B2NP (Cm), +1.5% uniaxial deformation along [010]
functional: PBE+D3
average volume per atom: 10 Å³/atom

gallium yttrium nitride GaYN2 (P-4m2)
functional: PBE+SOC
calculated E_gap: 0.4 eV

half-Heusler MgNiSb
functional: DFT (LDA)
DOS within ~0.2 eV of EF: 0.454 states/eV per atom
mean Fermi speed: 7.049 10⁵ m/s

hafnium tantalum aluminum carbide HfTa3Al2C2 (P3m1)
functional: DFT (LDA)
calculated E_gap: 0.0 eV